DFT results

| formula | space group | system | theory | remark | result |
|---|---|---|---|---|---|
| orthorhombic CrRh5 | Cmmm, orthorhombic | (010) facet, 22.4 Å film | r2SCAN+rVV10 | - | density of states within about 0.2 eV of the Fermi level 1.054 states/eV per atom; spin polarisation near the Fermi level 25.53 %; largest spin moment on one atom 2.685 μB |
| TaPd2Cu | P4/mmm | (110) surface, 4.0 Å film | rev-vdW-DF2 | - | density of states within about 0.2 eV of the Fermi level 0.956 states/eV per atom |
| orthorhombic Ga3PAs2 | Cmc21, orthorhombic | (110) facet, 11.6 Å film | hybrid DFT (HSE06) | - | ionization energy 5.52 eV |
| chalcopyrite-type CuPN2 | - | Ru_Cu defect, 1 in 8 | DFT-PBEsol | doubtful | theoretical widest gap near the Fermi level 0.252 eV |